Simulation summary

[GGA-PBEsol] L12 Ti3Al: longitudinal speed of sound in a polycrystal = 6.979 km/s, transverse speed of sound in a polycrystal = 4.018 km/s, elastic Debye temperature = 527.0 K; vs experiment: Ti0.75Al0.25 (alloy, α2): Debye temperature 495 K (calorimetric, low-temperature calorimetry)
[BLYP] Pd2In3 in P-3m1, No. 164: volume = 22.9 Å³/atom
[CHGNet 0.3.0 (machine-learned potential)] Ti5Ru in Cmmm, +3% uniaxial strain along [100]: energy relative to the unstrained cell = 2.618 meV/atom, uniaxial stress, positive in tension = 1.642 GPa
[GGA-PBEsol] CuTaGe in I4/mmm, No. 139: phonon-limited resistivity at 300 K = 27.1 μΩ cm